Calculated properties

The reaction LaCp3 → La(C5H5)2* + C5H5* (LaCp3 = tris(cyclopentadienyl)lanthanum) at a full inhibitor layer of aniline (bound by aniline → C6H6N* + ½ H2; 4.5 per nm²) on bare TiN(100) surface (lateral cell area 1.78 nm², under 10 Pa of gas) was studied in transition-state theory on r²SCAN+rVV10 (remark: not checked against measurements; a surface atom is drawn up, over an unknown barrier; from a constrained structure, not a true saddle; its electronic state is in doubt; with estimated vibrations), where its log10(A / s⁻¹) for the reaction from the adsorbed state at 250 °C equals 12.7 and its log10 of the forward rate constant from the adsorbed state (s⁻¹) at 250 °C equals -62.9. The reaction O-H* + Mo(PhEt)2 → O-Mo(PhEt)(PhEt·H)* (Mo(PhEt)2 = bis(ethylbenzene)molybdenum) on OH-terminated a-WO3 (4.1 OH/nm²) as a model for tungsten native oxide (lateral cell area 1.46 nm², under 10 Pa of gas) was studied in transition-state theory on r²SCAN+rVV10 (remark: this method missed its lab check on sticking probabilities; a lower path may exist; a spin crossing wasn't calculated; an electron probably moves on adsorption; one patch of a glass that a learned potential made; the adsorbed molecule is an ion; the path was followed in a higher electronic state; with estimated vibrations), where its log10(A / s⁻¹) for the reaction from the adsorbed state at 250 °C equals 11.1 and its log10 of the forward rate constant from the adsorbed state (s⁻¹) at 250 °C equals -0.3.